DFT results

With r2SCAN+rVV10, we obtain for the W(110)/w-Al0.67Sc0.33N(0001)/W(110) capacitor in short circuit (8 cation planes thick, ordered alloy with zigzag chains of the rarer cation, bcc W strained to fit the film, abrupt single-domain model, at the interface that the polarization points toward) (remark: not checked against measurements) an areal density of Sc(film)–W(electrode) contacts of 18.1 per nm², a minimum distance between Sc in the film and W in the electrode of 2.80 Å and a mean contact distance d(Sc_film–W_electrode) of 3.52 Å.